DFT-PBEsol predicts that Zn2AlGa3Se8 in R-3m has a bulk modulus of 71 GPa.

DFT-r2SCAN gives Al6As5Se in C2/m a bulk modulus of 90 GPa.

PET-OMat-S (machine-learned potential) gives ThTlAuSeS2 in Cmcm a bulk modulus of 23 GPa.

DFT-PBEsol gives HfGe in Fm-3m a bulk modulus of 126 GPa.

DFT-r2SCAN gives Nb2ZrCr in Cmmm a bulk modulus of 146 GPa.

PET-OMat-S (machine-learned potential) predicts that BaCoTe2O8 in C2/m has a bulk modulus of 33 GPa.

DFT-PBEsol predicts that Lu3Te2SeH3 in R32 has a bulk modulus of 84 GPa.

DFT-PBEsol gives Pd8Al in I4/mmm a bulk modulus of 200 GPa.

rVV10 gives TiP2S6 in R3 a bulk modulus of 23 GPa.

DFT-PBEsol predicts that Mg2Zn2S3Te in Cm has a bulk modulus of 58 GPa.

PET-OMat-S (machine-learned potential) predicts that GdVO3 in Pnma (remark: not the ground state) has a bulk modulus of 180 GPa.

DFT-r2SCAN predicts that Ti2Mn3Si in P63/mmc has a bulk modulus of 225 GPa.